Within r2SCAN+rVV10, La2Se3Y (Fddd, no. 70) is found to have an average Bader volume of La of 23.5 Å^3, an average Bader volume of Y of 16.2 Å^3 and an average Bader volume of Se of 32.0 Å^3. Within r2SCAN+rVV10, CsH2Se2Tl (I4/m, no. 87) is found to have an average Bader volume of Cs of 34.8 Å^3, an average Bader volume of Tl of 33.9 Å^3, an average Bader volume of H of 7.4 Å^3 and an average Bader volume of Se of 34.4 Å^3. Within DFT (r2SCAN), AgPdPt2 (P4/mmm, no. 123) is found to have an average Bader volume of Pd of 14.5 Å^3, an average Bader volume of Pt of 16.9 Å^3 and an average Bader volume of Ag of 13.8 Å^3. Within DFT (r2SCAN), HfNi2Zn (Fm-3m, no. 225) is found to have an average Bader volume of Hf of 12.8 Å^3, an average Bader volume of Ni of 14.3 Å^3 and an average Bader volume of Zn of 12.8 Å^3.